Simulation summary

TASK gives interstitial C near the interface of nitrided SiO2 on the polar faces of 4H-SiC (5.5 Å into the amorphous SiO2 from interface 1, the Si face, (0001), of 4H-SiC against nitrided SiO2, bonded to 1 O + 1 Si at charge +2, bonded to 1 O + 2 Si at charge -1) (remark: one site in one model; includes a wider rearrangement of the stack; the same calculation in HSE06 missed its lab check) an E<sub>t</sub> − E<sub>v</sub> (+2/0), 4H-SiC of 0.13 eV.